Computed values

With RPBE, we obtain for orthorhombic ordered HfGa0.75Al0.25 (Pmmm) an atomic volume of 19.1 Å³ per atom.